amorphous InGaZnO4 (cooled at 3 K/ps), O atom (neighbours Zn at 1.91 Å (which has 4 O), Zn at 1.93 Å (5 O), In at 2.10 Å (5 O); 3.64 Å from the defect) at an O vacancy holding one H (charge +1; as H on metal; the missing O was bonded to 2 In, 1 Ga and 1 Zn; nearest metals In at 2.1 Å, Zn at 2.2 Å, Ga at 2.2 Å, In at 2.8 Å and Ga at 3.3 Å); r2SCAN (remark: not checked against measurements; a learned potential made the glass; includes a lasting rearrangement of the glass; without the cell's charged background, about 0.2 eV higher per unit of positive charge; with the core hole its sign may differ); O 1s BE shift (initial state only) vs. mean O BE of the defect-free film: -0.97 eV; initial-state contribution to the O 1s binding energy shift, referenced to the same atom with no defect present: -0.77 eV